ZrTi2C (zirconium titanium carbide) [R-3m, #166] / r2SCAN meta-GGA / formation energy -0.53 eV/atom
MgMnFe4O8 (magnesium manganese iron oxide) [R3m, #160] / r2SCAN+U / net magnetic moment 0.00 μB/atom
Tc2MnB (technetium manganese boride) [Cmcm, #63], (130) surface / r2SCAN meta-GGA / work function 4.68 eV
Ti9N (titanium nitride) [R-3m, #166] / r2SCAN meta-GGA (remark: the magnetic order is undecided) / largest atomic moment 0.58 μB / magnetisation 0.00 T / size of the spin polarisation at Fermi level 0.00 % / lead of parallel spins over the best other order -3 meV per magnetic atom
FeS2 [I-42d], (001) surface / r2SCAN+rVV10 / surface energy 0.13 J/m2
MnCr2VTe6 (manganese chromium vanadium telluride) [P-31c, #163] / r2SCAN meta-GGA / largest atomic moment 4.13 μB / magnetisation 0.54 T / size of the spin polarisation at Fermi level 88 % / lead of parallel spins over the best other order 56 meV per magnetic atom
In2SiTe5 [Cc] / r2SCAN+rVV10 / volume 34.4 Å³/atom
titanyl nitrate [P-421c, #114] / r2SCAN+rVV10 / formation energy -1.19 eV/atom
CrRuF8 (chromium ruthenium fluoride) [P-1, #2] / r2SCAN+U+rVV10 / density 4.22 g/cm³ / energy above competing phases 107 meV/atom / states at Fermi level 0.45 per eV per atom
TiTaO4 [P-421m] / r2SCAN+U / formation energy -3.24 eV/atom
double perovskite NaLaMgWO6 [P21, #4] / r2SCAN meta-GGA / density 6.44 g/cm³ / cohesive energy 6.09 eV/atom
LuNbO3 [R-3] / r2SCAN meta-GGA / calculated least direct gap 0.54 eV